Calculated properties

| compound | case | method | remark | Hf 4f7/2 core-electron binding energy (CEBE) from the adsorbate-free substrate's vacuum level on a scale anchored to one measured line [eV] |
|---|---|---|---|---|
| a-HfO2 (6.7 OH/nm²) | surface Hf atom (bonded to 7 O, and to O of the adsorbate; 3.7 Å below the adsorbate-free surface's top heavy atom) beside reacted HCOOH (split into CHO2 (on Hf) and H (on O)), coverage 0.84 per nm² | HSE06 ΔSCF on r2SCAN+rVV10 geometries | its lab check passed, but had no case like this; one small patch, and a learned potential made the glass; its calibration, in a metal, may not carry over; other products may be lower; less sure for a transition metal in a compound | 20.95 |